{"formula": "diiridium phosphide", "sg": "Fm-3m", "case": "(210) facet", "xc": "GGA-PBE", "work function [eV]": 5.27}
{"formula": "CsPt2P2", "sg": "C2/m", "case": "(001) facet", "xc": "r²SCAN", "work function [eV]": 0.95}
{"formula": "PtCd", "sg": "P4/mmm", "case": "(101) surface", "xc": "GGA-PBE", "work function [eV]": 4.67}